Computed values

| Compound | Space group | System | Method | Remark | Result | experiment |
|---|---|---|---|---|---|---|
| orthorhombic Au3Sb2Sn | No. 69 | - | HISS | - | average volume per atom 23 A^3/atom | - |
| ZnGeAs2 | R3m | - | HSE06 | doubtful: it includes the strain energy of another functional's geometry | ΔE relative to I-42d 82.26 meV per atom | - |
| monoclinic Cs2MgPbS3Se | No. 8 | - | HSE06 | - | density ρ 4.360 g/cm³; mean nearest-neighbour distance 2.771 Å; a-axis lattice constant 6.997 Å; length of lattice vector b 12.30 Å; cell length c 6.894 Å; lattice angle β of the conventional cell 120.3 degrees | - |
| cubic IrPS | No. 198 | - | PET-OMat-S (machine-learned potential) | - | highest Γ-point phonon frequency of the simulation cell 458.4 cm-1 | - |
| monoclinic GeHf2S4Se2 | No. 8 | under uniaxial strain of -1.5% in the [010] direction, other dimensions fixed | SevenNet-0+D3(BJ) (machine-learned potential) | without LO-TO splitting | ω_max(Γ) 316 cm-1 | - |
| chalcopyrite N2SiZn | - | - | PBEsol | - | average volume per atom 10 A^3/atom | - |
| tetragonal Ge5Sn3 | No. 115 | under biaxial strain of -1.5% in the (110) plane | HISS | - | average volume per atom 26 A^3/atom | - |
| La2PtPd | Fm-3m | - | PET-OMAD-S (machine-learned potential) | - | E_form -1.0 eV/atom | - |
| tetragonal AlMgPt2 | No. 139 | - | PBEsol | - | E_form -0.9 eV/atom | - |
| Ga4AlAs5 | R3m | - | DD-r2SCANH | - | theoretical VBM–CBM gap 1.6 eV | Al0.2Ga0.8As (alloy, F-43m): band gap = 1.76 eV (film, low temperature, -400 mV bias, photocurrent onset) |
| rhombohedral AlAsGaN | No. 160 | fixed GaAlNP cell | r2SCAN | - | mean nearest-neighbour distance 2.035 Å; average distance from the As site to its 4 nearest neighbors 2.306 Å | - |
| cubic AlAu2 | No. 225 | - | HSE06 | - | electronic density of states near the Fermi level (within about 0.2 eV) 0.288 states/eV per atom; mean Fermi speed 14.98 10⁵ m/s | - |
| tetragonal CdIn2O4 | No. 111 | - | TASK | - | theoretical direct band gap 2.147 eV | - |
| tetragonal Ge3SiTi4Zr4 | No. 107 | - | PBEsol | without LO-TO splitting | ω_max(Γ) 348 cm-1 | - |
| cubic MnNiTaTi | No. 216 | fixed TiTaMnIr cell | r2SCAN | without LO-TO splitting | ω_max(Γ) 244 cm-1 | - |
| monoclinic NiV4 | No. 12 | - | PBEsol | - | lowest optical-branch frequency at the BZ center (negative for an imaginary mode) 130.9 cm-1 | - |